{"formula": "Sc6As2S", "sg": "C2/m, no. 12", "xc": "r2SCAN meta-GGA", "mean atomic volume [Å^3/atom]": 20.3}
{"formula": "Al7SbC32N16H32Br24", "sg": "C2, no. 5", "xc": "r²SCAN+D4", "mean atomic volume [Å^3/atom]": 15.7}